Calculated properties

Formula & Symmetry & System & Functional & Remark & Result \\
\hline
Cs₄AuHCl₂ & P2/m & Cl-site Se (Se(Cl)) (site 1 of 2), 1 in 8 & r²SCAN+rVV10 & doubtful: it includes the strain energy of another functional's geometry & substitution energy E_sub 3.25 eV \\
barium zinc chloride BaZnCl₄ & Pbcn & - & r²SCAN+D4 & - & theoretical electronic band gap 5.44 eV \\
Cu3Au-type Ni₃In & - & Ni-site Pd (Pd(Ni)), 1 in 24 & PBEsol & - & density of states within about 0.4 eV of the Fermi energy 1.135 states/eV per atom; spin polarization P close to the Fermi level -27.93 %; total spin magnetic moment of the cell 5.552 μ_B; maximum local spin moment 0.275 μ_B \\
chromium tantalum carbide CrTaC₂ & P4/mmm & (110) face, 4.3 Å film & r²SCAN+SOC & doubtful & magnetization M 0.55 Bohr magnetons per atom \\
portlandite (CaH₂O₂) & - & neutral Ca-site vacancy (V(Ca)), 45-atom cell, from the pure elements & r2SCAN & - & defect formation enthalpy ΔH_f 11.10 eV \\
In3Al4As7 & Cm & O substituting for As (site 1 of 7), 1 in 21 & HSEsol & - & theoretical energy gap between occupied and unoccupied states 0.000 eV \\
Hf₃TiBr₁₀I₂ & Cm & - & LDA & - & theoretical electronic band gap 0.00 eV \\
Sr₂Ti₂As₂OF₂ & I4/mmm & - & MVS & - & density of states within about 0.4 eV of the Fermi energy 0.350 states/eV per atom \\